DFT results

Formula	Case	Method	Work function [eV]
half-Heusler MgPtSb(100) surface	terminated by half a plane of Pt, with MgSb beneath	r2SCAN	4.5